Computed values

a-InGaZnO4 obtained at a quenching rate of 270 K ps⁻¹, Ga atom (bonded to 4 O; 2.96 Å from the defect) at an O vacancy holding one H (charge +1; as H on metal; the missing O was bonded to 2 In and 1 Zn; nearest metals Zn at 1.9 Å, In at 2.1 Å, In at 2.3 Å, Ga at 3.2 Å and Ga at 3.3 Å) by r2SCAN meta-GGA (remark: not checked against measurements; a learned potential made the glass; without the cell's charged background, about 0.2 eV higher per unit of positive charge; with the core hole its sign may differ) → initial-state Ga 1s binding-energy shift (relative to its element's mean in the defect-free film) 0.08 eV, initial-state Ga 1s binding-energy shift (relative to the same atom without the defect) 0.09 eV